Simulation summary

- TiRuV$_4$W$_2$O$_{20}$ [No. 6], ε_[001] = -1.2%, uniaxial: PBE (remark: doubtful: the gap is so narrow that the bands may be crossed or inverted) calculated band gap 0.11 eV